## reaction Ni(acac)2* → Ni(acac)* + acac* on Ni/Si-terminated NiSi(111) precovered with 1.3 acac per nm², 1.54 nm² cell, acac: acetylacetonate
r2SCAN+rVV10//rev-vdW-DF2 results
remark: the same calculation in rev-vdW-DF2 missed its lab check on clean surfaces' barriers; the saddle has no imaginary mode on a rigid slab; DFT didn't follow the whole path
activation barrier from the adsorbed reactant: 0.24 eV
energy of the transition state relative to the gas-phase reactant: -1.70 eV

## MgO (space group Fm-3m), Ce on Mg's site, charge +2, no free-carrier scattering, 1e20 defects/cm³
r2SCAN + T-matrix and Boltzmann transport results
remark: this method missed its lab check on dopants that give free carriers; the defect's scattering is probably a little low
lattice thermal conductivity at 300 K (free paths limited by boundaries to 20 nm): 14.8 W/(m K)
lattice thermal conductivity at 300 K (free paths limited by boundaries to 100 nm): 21.4 W/(m K)
lattice thermal conductivity at 300 K (free paths limited by boundaries to 1000 nm): 27.6 W/(m K)

## aqueous oxidation of the Ge-Ge bond of Ge(GeH3)(SiH3)(OH)-GeH3 (a cluster model of SiGe) by peracetic acid, 3 additional explicit water molecules, 1 M etchant, single-step oxidation
ωB97M-V/SMD//B3LYP-D4 results
remark: this method missed its lab check
Gibbs energy of the reactant complex relative to the separated reactants (25 °C): 18.0 kJ/mol
Gibbs energy of the product complex relative to the separated reactants (25 °C): -361.5 kJ/mol

## aqueous [GeF3(OH)2]⁻ ion, trigonal bipyramidal, S = 0
ωB97M-V/SMD//B3LYP-D4 with no outer waters results
lowest Wiberg bond order from Ge to F: 0.49
highest Wiberg bond order from Ge to F: 0.58
Wiberg bond order from Ge to hydroxide: 0.74

## Ag (space group Fm-3m), jump of one solute Mg atom into a neighboring Ag vacancy, 2.9 Å jump with fractional vector 0, 0.5, 0.5
DFT (r2SCAN) results
remark: not checked against measurements
energy barrier: 0.39 eV

## gas-phase dissociative electron attachment e⁻ + SiCl2(NMe2)2 → SiCl2(NMe2)⁻ + NMe2
PBE0-D3(BJ)//ωB97X-D3(BJ) results
remark: not checked against measurements
thermochemical threshold energy at 0 K: 1.82 eV

## CH3C(CH2)CH2 adsorbed on Ru/Si-terminated CsCl-type RuSi(110)
rev-vdW-DF2 results
remark: this method missed its lab check
formation energy (against CH4(g) and H2(g)): 2.81 eV

## gas-phase dissociative ionization e⁻ + AlEtCl2 → AlCl2⁺ + C2H5 + 2 e⁻
CCSD(T)//ωB97X-D3(BJ) results
remark: not checked against measurements
thermochemical threshold energy at 0 K: 11.18 eV

## amorphous ternary oxide containing indium and gallium in a mole ratio of 1 to 1, In atom (bonded to 6 O at 2.07 to 2.59 Å), sample 2, generated by quenching, no defect introduced
HSE06 on r2SCAN geometries results
remark: such values missed their lab check, which had only other elements; a learned potential made the glass
quadrupole coupling C_Q of ¹¹⁵In: -257 MHz

## amorphous SiN:H containing 20 at.% hydrogen (modeled as Si44N62H26), reaction Si-H + H2O → Si-OH + H2 of one molecule with one Si-H bond, one 1.49 Å bond chosen for a low-energy saddle point, first coordination shell 1 H + 3 N around the attacked Si and 1 Si around the leaving H
transition-state theory on r2SCAN+rVV10 results
remark: not checked against measurements; the glass is a bond-switching model; no tunnelling or back reaction
log10 of the prefactor in s⁻¹ (including the zero-point term, 900 °C): 13.1

## reaction ZrCl2(NH2)2(g) → ZrCl(NH2)2(g) + Cl(g)
r2SCAN-D4//ωB97X-D3(BJ) results
remark: not checked against measurements
bond dissociation energy at 0 K: 5.09 eV

## gas-phase dissociative ionization e⁻ + SiI(NMe2)3 → SiI(NMe2)2⁺ + NMe2 + 2 e⁻
B2GP-PLYP-D3(BJ)//ωB97X-D3(BJ) results
remark: not checked against measurements
thermochemical threshold energy at 0 K: 9.76 eV